## α-FeBiO₃
DFT-PBE results
remark: not the ground state
spin polarisation near the Fermi level: -51.70 %
largest spin moment on one atom: 3.236 μB
measured: ordered moment = 3.75 μB (R3c, for Fe)

## Sn₃S₂Se₄ (Cm)
AM05 results
remark: doubtful
hole mass (harmonic mean over directions): 0.461 m_e

## MoS₂, Nb substitutional on Mo (NbMo) in a sheet, 1 in 12
r2SCAN+D3(BJ)-ATM results
remark: doubtful: the moment doesn't fit the electron count, so bands are partly filled on this k-mesh
net spin moment of the cell: 0.873 μB
largest spin moment on one atom: 0.100 μB

## TaHfSi₄(100) slab (Pmma), 7.2 Å film
DFT (LDA) results
work function: 4.6 eV

## GeBiSbTe4, sheet
DFT-PBE results
lattice constant a: 4.332 Å
lattice constant b: 7.513 Å
mean distance to the nearest neighbour: 3.029 Å
height between the outermost atoms: 10.98 Å
mean distance from Ge to its 6 nearest neighbours: 3.020 Å

## NbTaN₂(010) slab (Pmc2₁), 5.7 Å film
PET-OMat-S (machine-learned potential) results
surface energy: 1.6 J/m2

## Zr₃HfO₈ (Amm2), neutral O vacancy (VO) (site 3 of 6), 24-atom cell, from the pure elements
MACE-MPA-0 (machine-learned potential) results
defect formation energy: 5.7 eV

## SiO₂ (P1), neutral O vacancy (VO) (site 1 of 8), 24-atom cell
HSE06@PBE results
computed widest gap near the Fermi level: 6.175 eV
computed gap between filled and empty levels: 6.175 eV
measured: undoped SiO2 (amorphous, fused silica): band gap = 9.0 eV (298 K)

## TiCrC2 (R-3m), (10-10) surface, 4.3 Å film
DFT-PBE results
remark: doubtful
density of states within about 0.2 eV of the Fermi level: 0.804 states/eV per atom

## LiCaAlF6 (P312), (11-20) surface, 5.0 Å film
PBE0@PBE results
ionization energy: 10.6 eV

## Al₂Se₃ (Cc), As substitutional on Se (AsSe) (site 1 of 3), 1 in 18
PBE+D3(BJ) results
net spin moment of the cell: 1 μB
largest spin moment on one atom: 0.805 μB

## PbSn₃SeS₃ (P4/mmm)
DFT (r2SCAN) results
remark: doubtful: it includes the strain energy of another functional's geometry
energy of formation: -0.5 eV/atom

## Sb₂STe₂(010) slab (C2/m), 6.2 Å film
DFT-PBE results
electron affinity: 4.5 eV

## cubic vacancy-ordered double perovskite SnRb₂I₆
PET-OMAD-S (machine-learned potential) results
shear modulus (Hill average): 5.67 GPa
Young's modulus (Hill average): 14.69 GPa
elastic constant C11: 16.54 GPa
elastic constant C12: 9.65 GPa
elastic constant C44: 7.92 GPa
Poisson's ratio (Hill average): 0.295

## AgPtRu₂ (P3m1), Au substitutional on Ru (AuRu) (site 5 of 6), 16.7% Au
DFT-PBE results
density of states within about 0.4 eV of the Fermi level: 0.713 states/eV per atom

## SnPb₂Se₃ (P3̄m1), neutral Li interstitial (Liᵢ), 24-atom cell, from the pure elements
DFT-PBE results
remark: doubtful: it includes the strain energy of another functional's geometry
defect formation energy: 0.0 eV

## FeB-type LaSi(010) slab (Pnma), 8.0 Å film
WC results
remark: doubtful: it includes the strain energy of another functional's geometry
surface energy: 1.1 J/m2

## CdMgTe₂ (R3m), In substitutional on Mg (InMg), under -2% of biaxial strain in the (0001) plane ({111} on the underlying cubic axes), 1 in 7
DFT-PBE results
computed widest gap near the Fermi level: 0.925 eV
computed gap between filled and empty levels: 0.000 eV

## Sn₂Si₃C₂Ge₃ (Cm)
DFT (LDA) results
density of states within about 0.2 eV of the Fermi level: 0.098 states/eV per atom

## GaRhLi₂(110) slab (F4̄3m), 6.3 Å film
PET-OMat-S (machine-learned potential) results
surface energy: 1.0 J/m2

## Pb₂SSe(112̄0) slab (R3̄m), 4.3 Å film
DFT-PBEsol results
mean distance to the nearest neighbour: 2.723 Å
distance between the film's outermost nuclei: 2.006 Å
shortest distance between two atoms: 2.692 Å

## Ta2O5 (Cmmm), (010) surface, 13.1 Å film
PBE+rVV10L results
ionization energy: 5.6 eV

## GeSiO₄(001) slab (P2₁), 21.1 Å film
DFT (LDA) results
remark: doubtful: it includes the strain energy of another functional's geometry
surface energy: 1.8 J/m2

## cristobalite-type BPO₄, neutral B vacancy (VB), 30-atom cell, from the pure elements
DFT (r2SCAN) results
defect formation energy: 11.9 eV

## Ge₂SiC (P3m1), Mn substitutional on Si (MnSi) (next to 4 C), 1 in 8
DFT-PBEsol results
lattice constant a: 3.503 Å
lattice constant c: 12.03 Å
mean distance from the doped site to its 4 nearest neighbours: 2.169 Å
change in volume per atom: -0.019 %

## Zr₃Si₃N₈ (R3), neutral Cu interstitial (Cuᵢ), 28-atom cell, from the pure elements
DFT-PBEsol results
defect formation energy: 3.1 eV

## GaAlIn₂Se₂Te₂ (Pm)
PBE+D3(BJ) results
lattice constant a: 6.998 Å
lattice constant b: 4.030 Å
lattice constant c: 8.680 Å
density: 5.206 g/cm³
mean distance to the nearest neighbour: 2.584 Å
β of the conventional cell: 105.5 °

## Ruddlesden–Popper NiK₂F₄, neutral F vacancy (VF) (2-fold site), 28-atom cell
DFT-PBE results
mean outward shift of the defect site's first shell of neighbours: -0.093 Å
largest shift of a host atom: 0.310 Å

## LiGeNbO₅ (Pnma), neutral O vacancy (VO) (site 1 of 4), 32-atom cell, from the pure elements
DFT-PBEsol results
remark: doubtful: it includes the strain energy of another functional's geometry
defect formation energy: 3.5 eV

## Ga₂AlTl₃Zn₃O₁₂ (Cm)
MACE-MPA-0+D3(BJ) (machine-learned potential) results
shear modulus (Hill average): 45.16 GPa
Young's modulus (Hill average): 123.0 GPa
highest zone-centre vibration of the computed cell: 594.0 cm⁻¹
energy of mixing from ZnTlGaO4 and ZnTlAlO4 in the R3m structure: -2.713 meV/atom

## W₂TaC₃ (P6̄m2)
DFT-PBEsol results
elastic constant C33: 919.7 GPa
elastic constant C44: 234.7 GPa
Poisson's ratio (Hill average): 0.234
longitudinal speed of sound in a polycrystal: 6.760 km/s
transverse speed of sound in a polycrystal: 3.986 km/s
elastic Debye temperature: 598.5 K

## SrI₂(001) slab (Pnma), 4.3 Å film
PBE0@PBE results
electron affinity: 2.2 eV